Task: estimate the r2SCAN meta-GGA result for ZrAu in #129.
Answer: elastic stiffness constant C11 188 GPa, elastic stiffness constant C12 110 GPa, elastic stiffness constant C13 108 GPa, elastic stiffness constant C33 207 GPa, elastic stiffness constant C44 74.4 GPa and elastic stiffness constant C66 79.8 GPa

Task: estimate the r²SCAN+rVV10 result for EuZn2Sb2 in #164.
Answer: elastic stiffness constant C11 98.4 GPa, elastic stiffness constant C12 34.0 GPa, elastic stiffness constant C13 31.9 GPa, elastic stiffness constant C33 76.7 GPa, elastic stiffness constant C44 12.2 GPa and elastic stiffness constant C14 5.8 GPa

Task: estimate the r2SCAN meta-GGA result for Sc3BSb in #221.
Answer: elastic stiffness constant C11 207 GPa, elastic stiffness constant C12 28.3 GPa and elastic stiffness constant C44 63.5 GPa

Q: What does r2SCAN meta-GGA give for Mg in I4/mmm (remark: elastically unstable)?
A: The elastic stiffness constant C11 is 37.0 GPa, the elastic stiffness constant C12 is 41.3 GPa, the elastic stiffness constant C13 is 37.4 GPa, the elastic stiffness constant C33 is 46.6 GPa, the elastic stiffness constant C44 is 36.1 GPa and the elastic stiffness constant C66 is 36.5 GPa.